r2SCAN+rVV10 predicts that Lu$_{2}$O$_{2}$Se (space group No. 164) has a D$_{calc}$ of 9.55 g/cm³, an energy above the convex hull of competing phases of -84 meV/atom and a cohesive energy of 6.92 eV per atom.

DFT-r2SCAN gives BC2As (space group I-42d) a D$_{calc}$ of 5.04 g/cm³, an energy above the convex hull of competing phases of 395 meV/atom and a cohesive energy of 5.74 eV per atom.

DFT-r2SCAN predicts that NaCoGeO$_{4}$ (space group No. 11) has a D$_{calc}$ of 4.69 g/cm³, an energy above the convex hull of competing phases of -4 meV/atom and a cohesive energy of 4.73 eV per atom.

r2SCAN+rVV10 gives Sb$_{4}$O$_{4}$BrF$_{3}$ (space group No. 11) a D$_{calc}$ of 5.18 g/cm³, an energy above the convex hull of competing phases of 15 meV/atom and a cohesive energy of 3.96 eV per atom.

r2SCAN+U predicts that RhO(OH) (space group Pnma) (no spin) has a D$_{calc}$ of 6.51 g/cm³.

DFT-r2SCAN gives CsInSb$_{4}$ (space group No. 43) a D$_{calc}$ of 5.49 g/cm³ and a cohesive energy of 2.47 eV per atom.

DFT-r2SCAN predicts that Ag2Ge2Sb2Se5S (space group Pc) has a D$_{calc}$ of 5.61 g/cm³, an energy above the convex hull of competing phases of 37 meV/atom and a cohesive energy of 3.07 eV per atom.

vdW-DF3-opt2 predicts that LuS$_{2}$ (space group No. 12) has a D$_{calc}$ of 5.77 g/cm³ and an energy above the convex hull of competing phases of 65 meV/atom.

DFT-r2SCAN gives TiW$_{3}$P$_{4}$ (space group No. 187) a D$_{calc}$ of 10.29 g/cm³, a cohesive energy of 5.94 eV per atom and a N(E$_{F}$) of 0.324 per eV per atom.

DFT-r2SCAN predicts that Li3TaTe4 (space group I-42m) has a D$_{calc}$ of 4.57 g/cm³, an energy above the convex hull of competing phases of 90 meV/atom and a cohesive energy of 3.47 eV per atom.

Experimentally, BaC2 (I4/mmm) has a density of 3.895 g/cm³ (tetragonal, X-ray). DFT-r2SCAN predicts that tetragonal BaC2 (space group I4/mmm) has a D$_{calc}$ of 3.86 g/cm³ and a cohesive energy of 5.84 eV per atom.

When TiO2 (C2/m) is measured, the density is 3.73 g/cm³ (TiO2(B), monoclinic). When TiO2 (phase not stated) is measured, the cohesive energy is 6.45 eV per atom (heats of formation). DFT-r2SCAN gives TiO$_{2}$(B) a D$_{calc}$ of 3.72 g/cm³, an energy above the convex hull of competing phases of -149 meV/atom and a cohesive energy of 6.78 eV per atom.

r2SCAN+rVV10 predicts that Na$_{9}$Tl$_{3}$Bi$_{4}$ (space group No. 221) has a D$_{calc}$ of 6.30 g/cm³, an energy above the convex hull of competing phases of 3 meV/atom and a cohesive energy of 2.11 eV per atom.

r2SCAN+U gives SrFeP$_{2}$O$_{7}$ (space group No. 14) a D$_{calc}$ of 3.73 g/cm³ and an energy above the convex hull of competing phases of -6 meV/atom.

In experiments on Ga2S (hexagonal), the density is 4.2 g/cm³. r2SCAN+rVV10 gives Ga2S (space group P63/mmc) a D$_{calc}$ of 5.15 g/cm³, an energy above the convex hull of competing phases of 319 meV/atom, a cohesive energy of 3.24 eV per atom and a N(E$_{F}$) of 0.24 per eV per atom.

DFT-r2SCAN predicts that Rh$_{4}$ZnAl$_{3}$ (space group No. 229) has a D$_{calc}$ of 8.78 g/cm³, an energy above the convex hull of competing phases of 8 meV/atom, a cohesive energy of 5.28 eV per atom and a N(E$_{F}$) of 0.18 per eV per atom.

optB86b-vdW predicts that CsCu$_{4}$S$_{3}$ (space group No. 123) has a D$_{calc}$ of 5.38 g/cm³, an energy above the convex hull of competing phases of 15 meV/atom and a N(E$_{F}$) of 0.53 per eV per atom.

DFT-r2SCAN predicts that LaBiHf$_{2}$O$_{7}$ (space group No. 152) has a D$_{calc}$ of 8.56 g/cm³, an energy above the convex hull of competing phases of 0 meV/atom and a cohesive energy of 6.78 eV per atom.

r2SCAN+rVV10 predicts that Bi2Sb2Te3 (space group R-3m) has a D$_{calc}$ of 7.42 g/cm³, a cohesive energy of 2.70 eV per atom and a N(E$_{F}$) of 0.035 per eV per atom.

DFT-r2SCAN predicts that CsKTiMoN$_{4}$ (space group No. 29) has a D$_{calc}$ of 4.17 g/cm³, an energy above the convex hull of competing phases of -5 meV/atom and a cohesive energy of 4.79 eV per atom.

DFT-r2SCAN gives BeB2O4 (space group Pc) a D$_{calc}$ of 3.20 g/cm³, an energy above the convex hull of competing phases of 37 meV/atom and a cohesive energy of 6.60 eV per atom.

r2SCAN+U predicts that Cs$_{4}$Cu$_{6}$O$_{5}$ (space group No. 176) has a D$_{calc}$ of 4.96 g/cm³ and an energy above the convex hull of competing phases of 43 meV/atom.

r2SCAN+U gives Cu$_{2}$Be$_{5}$SiO$_{8}$ (space group No. 10) a D$_{calc}$ of 4.36 g/cm³ and an energy above the convex hull of competing phases of 76 meV/atom.

DFT-r2SCAN gives LaPr$_{6}$Pd (space group No. 187) a D$_{calc}$ of 6.43 g/cm³, an energy above the convex hull of competing phases of 82 meV/atom and a N(E$_{F}$) of 1.06 per eV per atom.